gaseous Ru(Me-amd)2, name: bis(N,N'-dimethylacetamidinato)ruthenium; G0W0@ωB97X-D3(BJ)//ωB97X-D3(BJ) (remark: not checked against measurements); electron binding energy of occupied level 7, numbered downward from the highest with degenerate levels taken together 7.7 eV; electron binding energy of occupied level 8, numbered downward from the highest with degenerate levels taken together 7.7 eV; electron binding energy of occupied level 9, numbered downward from the highest with degenerate levels taken together 8.1 eV; electron binding energy of occupied level 10, numbered downward from the highest with degenerate levels taken together 9.3 eV; electron binding energy of occupied level 11, numbered downward from the highest with degenerate levels taken together 9.4 eV; electron binding energy of occupied level 12, numbered downward from the highest with degenerate levels taken together 10.1 eV
a shorted capacitor of polar (Pca21) Hf0.5Zr0.5O2 (001) between O-ended RuO2(100) electrodes, 8 cation planes thick, ordered alloy, rutile RuO2 strained to fit the film, abrupt single-domain model, polarization counted from cubic fluorite, with 1/2 O removed and 1/2 F added for each outermost cation at its top interface; PBEsol with a finer k-mesh on r2SCAN+rVV10 geometries (remark: not checked against measurements; an electrode reconstructed; an energy is sensitive to spin); energy difference between the two polarisation directions (upward minus downward) 0.30 J m-2
GaP (gallium phosphide) (#216), PKA on the P sublattice, E$_{recoil}$ = 14.3 eV, single run, T = 0 K, N = 144 atoms, CN = 4 (Ga), PKA direction [0.75 0.4 1], 54° off the PKA→Ga bond vector, impact parameter b = 1.3 Å to P 3.6 Å ahead; r2SCAN molecular dynamics; final number of gallium vacancies (V_Ga) 0.00; final number of phosphorus vacancies (V_P) 0.00; number of surviving interstitials, off-site atoms and antisites 2; number of replacement atoms (excluding antisites) 0.00; final PKA distance d$_{final}$ from its starting site 1.4 Å
glassy HfOF$_{2}$, ligand transfer F* + Si(CH3)4 → CH3* + SiF(CH3)3, which hands CH3 to a top Hf atom (originally bonded to 6 F), lateral cell area of 1.39 nm²; ωB97M-V//r2SCAN+rVV10 (remark: r2SCAN+rVV10 missed its lab check on barriers; a higher saddle may lie on the way; one site of one small amorphous model; the barrier may be largely the molecule's release from another site); E$_{a}$ from the adsorbed state 2.03 eV; transition-state energy relative to the separated reactants 1.17 eV; E$_{a}$,rev (from the adsorbed products) 1.26 eV; overall energy barrier, desorption included (largest energy rise from any state to any later state) 2.03 eV
zinc-blende GaAs (F-43m), Au on Ga's site, charge 0, spin 1, about C3v symmetry, nucleus: Au with 4 As at 2.47 to 2.53 Å, part of the defect and with the most spin; PBEsol on HSE06 geometries (remark: transition-metal guests' couplings missed their lab check; the ground state is unsure; sensitive to the k-mesh; the orbital term is left out, and may be large); A$_{iso}$(¹⁹⁷Au) -15.8 MHz; ¹⁹⁷Au anisotropic hyperfine coupling b (A$_{∥}$ = a + 2b) -4.52 MHz
GaAlAs$_{2}$ (space group P-4m2) in which Si replaces 6.25% of the Ga atoms (6.8×10²⁰ cm⁻³), ordered alloy, periodically repeated neutral dopants, lattice constants fixed at the undoped r2SCAN values, no SOC; HSE06 on r2SCAN geometries (remark: this method missed its lab check; the sampled k-points may miss some valleys); E$_{F}$ − E$_{V}$ 2.153 eV; blue shift of the absorption edge 0.286 eV; optical (conductivity) effective mass of electrons 0.329 m_e; unscreened free-carrier plasma energy 1.69 eV
Ti at the Σ9 (114)[1-10] symmetric tilt grain boundary in fcc Rh, one solute atom per 1.23 nm²; RPBE (remark: only its sign in r2SCAN was checked against measurements; the fracture surfaces are metastable); solute-induced change in the work of separation per solute atom in the Rice-Wang model, lowest-energy site on either fracture surface (negative = embrittling) -0.25 eV
the aqueous half-reaction [SbOF3(OH)2]²⁻ + 2 H⁺ + 2 e⁻ ⇌ [SbF3(OH)2]²⁻ + H2O; PBE0-D3(BJ)/SMD//B3LYP-D4 with 12 explicit outer waters (remark: the method's mean absolute error on like measurements is 0.19 V; a structure keeps a stray imaginary mode); E°_red (vs. SHE) 0.60 V
Ni$_{3}$Al (trinickel aluminide) (#221), N bound to the Ni vacancy, N adjacent to 5 Ni, including the cost of creating the vacancy, NH$_{3}$ as N source with H$_{2}$ as by-product, elemental reservoir for the removed Ni; r2SCAN+rVV10 on rescaled r2SCAN geometries (remark: not checked against measurements; run without spin, though r2SCAN would give the crystal moments); energy of solution ΔE$_{sol}$ (ZPE not included) 1.93 eV; heat of solution with the ZPE correction calculated in r2SCAN 1.52 eV
amorphous multicomponent oxide with In, Ga and Zn cations in a mole ratio of 2:1:2, In atom (neighbours O at 2.15, 2.18, 2.19, 2.20, 2.22 and 2.41 Å; nearest metal In at 3.09 Å), defect-free, melt-quenched sample 7; HSE06 ΔSCF on r2SCAN geometries (remark: not checked against measurements; a learned potential made the glass); indium 3d core-level binding energy minus its mean value in the film without defects 0.32 eV
W diffusion along the Σ11 (332)[1-10] symmetric tilt grain boundary in bcc Mo; r²SCAN (remark: this method missed its lab check); segregation energy from the Mo lattice interior, most stable bulk site as reference (negative = stable segregation) 0.01 eV
Si(100)-(2×1), with one OH and one H on each dimer, and every OH on the same side of the row, reaction O-H* + O-SiH2(NEt2)* → (O)2SiH2* + HNEt2 (later ligand exchange; following O-H* + SiH2(NEt2)2 → O-SiH2(NEt2)* + HNEt2; the grafted Si is bonded to one O of the surface), 1.18 nm² cell; HSE06-D3(BJ)//r2SCAN+rVV10 with a ωB97M-V cluster correction (remark: r2SCAN+rVV10 missed its lab check on barriers; may be largely strain); energy barrier 0.82 eV; E$_{a}$,rev (from adsorbed products) 1.01 eV